Within DFT-HSE06, MoScCa2O6(010) surface (P21/c, No. 14) (terminated by O over O and Ca, from the bulk band edges) is found to have an electron affinity χ of 3.80 eV.
Cs2ZnN12(100) surface (Pca21, No. 29) (terminated by half a plane of N over N, from the bulk band edges) was studied in DFT-HSE06, where its electron affinity χ equals 1.17 eV.
Within DFT-r2SCAN, Ta2ZrC3(011) surface (Immm, No. 71) (terminated by Zr over C) is found to have a work function φ of 2.97 eV.
Within r²SCAN+rVV10, HfTeS (Aem2, No. 39) is found to have an exfoliation energy normalised by in-plane area of 16.3 meV Å⁻², a layer exfoliation energy (ΔE_exf) of 68 meV atom⁻¹ and an exfoliation energy from a more stable stacking of 17.6 meV Å⁻².